When the (101) surface of La2Pd2Sn in P4/mbm (12.2 Å film) is calculated with MS0, the WF is 2.8 eV. When a (001) film of TaPd2 (about 12 Å thick, with Ni for the outermost Pd) is calculated with HSE, the WF is 5.5 eV. When a (010)-oriented surface of Co5 Fe1 Zr6 in Cmmm (slab thickness = 20.0 Å) is calculated with BEEF-vdW, the WF is 4.1 eV. We ran SCAN+rVV10 on a (100)-oriented surface of In1 Rh2 Sn1 in I4/mmm (slab thickness = 4.4 Å) and found that its WF is 4.7 eV. We ran r²SCAN on a (110)-oriented surface of Eu2 H6 Ru1 in Fm-3m (slab thickness = 5.2 Å) and found that its WF is 2.4 eV. When a (100)-oriented surface of Cu2 Si2 U1 in I4/mmm (slab thickness = 7.8 Å) is calculated with r²SCAN, the WF is 3.9 eV. We ran MS-PBEl on a (101)-oriented surface of Ag1 Pt4 Zn5 in P4/mmm (slab thickness = 8.4 Å) and found that its WF is 4.4 eV. We ran HSE on the (11-20) surface of LiYbPb in P-6m2 (4.8 Å film) and found that its WF is 3.4 eV. We ran SG4 on a (010)-oriented surface of Mo1 Nb5 in Cmmm (slab thickness = 20.5 Å) and found that its WF is 4.5 eV. When a (110)-oriented surface of Al3 Ni2 Ta1 in P4/mmm (slab thickness = 8.1 Å) is calculated with GGA-PBEsol, the WF is 4.6 eV. When a (100)-oriented surface of Ag1 Au1 Hf1 in P4/nmm (slab thickness = 10.3 Å) is calculated with r²SCAN, the WF is 3.8 eV. We ran r²SCAN on a (010)-oriented surface of Hf1 Pt1 Si2 in Pmn21 (slab thickness = 11.4 Å) and found that its WF is 3.9 eV.